Computed values

Compound & System & Functional & Remark & EB − ⟨EB⟩ for O 1s (average taken inside the amorphous SiO2 without the defect) [eV] \\
\hline
SiO2/Si3N4 (model 2) & O atom (bonded to 3 Si at 1.80 to 1.86 Å; 1.8 Å from the defect's centre; 2.1 Å into the amorphous Si3N4 from the interface) at a Si dangling bond (backed by three N) (charge +1; 2.0 Å into the amorphous Si3N4 from the interface) in a stack & HSE06 ΔSCF & atoms' shifts narrowly missed their lab check; one small model of the interface; includes this model's interface dipole & 1.45 \\